First-principles data

surface of dried amorphous SiO₂, with exposed Si atoms under strain and 1.4 free OH per square nanometre, surface O atom (bonded to Si, and to Si of the adsorbate; 0.9 Å below the adsorbate-free surface's top heavy atom) beside reacted SiH3(NiPr2) (split into C6H16NSi (on O) and H (on Si)), adsorbate coverage of 0.69 per nm² by PBEsol ΔSCF on r2SCAN+rVV10 geometries (remark: its lab check passed, but had no case like this; one small patch, and a learned potential made the glass; the surface is metastable, as it has a lower form; other products may be lower) → O 1s XPS peak position on a binding-energy scale zeroed at the adsorbate-free surface's vacuum level and calibrated with one measured line 537.51 eV, O 1s binding energy shift relative to the substrate peak -0.67 eV